Computed values

[r²SCAN] Zr16C [P-3m1, No. 164], no spin: volumetric mass density = 6.37 g/cc, E_coh = 5.89 eV per atom, electronic DOS g(E_F) = 0.627 per eV per atom
[r²SCAN] RbPd4S2 [Cmmm, No. 65]: volumetric mass density = 6.89 g/cc, decomposition energy (negative if stable) = 36 meV atom⁻¹, E_coh = 3.81 eV per atom, electronic DOS g(E_F) = 0.83 per eV per atom